First-principles data

r2SCAN+rVV10 predicts that monoclinic platinum gallium telluride (Pt2Ga2Te5) (space group Pm, #6) has a volumetric mass density of 7.75 g/cc, an energy relative to competing phases of 150 meV atom⁻¹, an E_coh of 3.73 eV atom⁻¹ and a total density of states (TDOS) at E_F of 0.47 per eV per atom. r2SCAN gives tetragonal intermetallic Cr2CoGa (space group P4mm, #99) a volumetric mass density of 7.71 g/cc, an energy relative to competing phases of 57 meV atom⁻¹, an E_coh of 3.67 eV atom⁻¹ and a total density of states (TDOS) at E_F of 0.35 per eV per atom. r2SCAN predicts that triclinic calcium iron tantalum nitride (Ca2Fe2TaN5) (space group P1, #1) has a volumetric mass density of 6.22 g/cc, an energy relative to competing phases of 19 meV atom⁻¹ and an E_coh of 5.47 eV atom⁻¹. r2SCAN+rVV10 gives rhombohedral BBi (space group R-3m, #166) a volumetric mass density of 8.19 g/cc, an energy relative to competing phases of 147 meV atom⁻¹, an E_coh of 4.28 eV atom⁻¹ and a total density of states (TDOS) at E_F of 0.08 per eV per atom. r2SCAN gives GeNbO4 (space group Pna21) a volumetric mass density of 5.38 g/cc, an energy relative to competing phases of 71 meV atom⁻¹ and an E_coh of 5.91 eV atom⁻¹. r2SCAN gives monoclinic MoB2O6 (space group Cm, #8) a volumetric mass density of 2.60 g/cc, an energy relative to competing phases of 60 meV atom⁻¹ and an E_coh of 6.17 eV atom⁻¹. r2SCAN gives orthorhombic yttrium rhodium zinc silicide (YRhZnSi) (space group Cmcm, #63) a volumetric mass density of 6.55 g/cc, an energy relative to competing phases of 176 meV atom⁻¹, an E_coh of 4.67 eV atom⁻¹ and a total density of states (TDOS) at E_F of 0.54 per eV per atom. r2SCAN predicts that orthorhombic iron platinum silicide (FePtSi2) (space group Pmn2_1, #31) has a volumetric mass density of 9.39 g/cc, an energy relative to competing phases of 46 meV atom⁻¹, an E_coh of 5.36 eV atom⁻¹ and a total density of states (TDOS) at E_F of 0.25 per eV per atom.